Simulation summary

We ran r2SCAN+rVV10 on tetragonal B$_2$Ir$_2$LuN [I4/mmm, no. 139] and found that its density of states within about 0.4 eV of the Fermi energy is 0.182 states/eV per atom.